AuScSn in No. 187 by PET-MAD-S 1.6 (machine-learned potential) (remark: without LO-TO splitting) -> highest-frequency Γ mode without LO–TO splitting 186 1/cm
AuCdY4 in No. 123 by MACE-MPA-0 (machine-learned potential) -> G_Hill 23.48 GPa, VRH-averaged elastic modulus E 61.26 GPa, C11 78.66 GPa, C12 30.00 GPa, C13 45.22 GPa, C33 74.11 GPa
O8V3W in No. 65, -2% biaxial strain in the (001) plane by PET-OMat-S (machine-learned potential) -> volume 10.8 Å3/atom
Co2Al3Ni3 in Pm by r2SCAN meta-GGA -> mass density 6.705 g/cm³, average nearest-neighbour interatomic distance 2.403 Å, lattice parameter a 4.927 Å, unit-cell edge length b 3.821 Å, cell parameter along the c axis 5.329 Å, ∠(a, c) of the conventional cell 112.2 deg
sodium trifluorozincate (NaZnF3) in No. 161 by GGA-PBEsol (remark: doubtful) -> directionally averaged hole effective mass (harmonic mean) 1.557 mₑ
Mg8Pt4Pd2ZnIn in P2/m by GGA-PBEsol -> density of states within about 0.4 eV of the Fermi energy 0.314 states/eV per atom
ordered CdSe0.25Te0.25S0.5 in No. 38, -1.6% biaxial strain in the (100) plane by r2SCAN meta-GGA -> lattice parameter a 4.402 Å, unit-cell edge length b 8.523 Å, cell parameter along the c axis 12.00 Å, mass density 5.314 g/cm³, average nearest-neighbour interatomic distance 2.593 Å, min. Se–1NN distance 2.647 Å
Br6MoTl in No. 225 by GGA-PBEsol -> theoretical E_gap 0.00 eV
Rb2TeBr2Cl2I2 in C2/m, -4.5% uniaxial strain along [010] by GLLB-SC -> directionally averaged hole effective mass (harmonic mean) 1.644 mₑ
CuNi3Pt4 in No. 123 by MS0 -> density of states within about 0.2 eV of the Fermi energy 0.661 states/eV per atom, spin polarization near the Fermi level -43.65 %, largest single-site spin moment (m_max) 1.120 μB
ordered Mg1.5Cd0.5SnO3 in No. 99 by rev-vdW-DF2 -> volume 16.4 Å3/atom
Ag2CaSi2 in No. 139 by vdW-DF-C09 -> volume 18.9 Å3/atom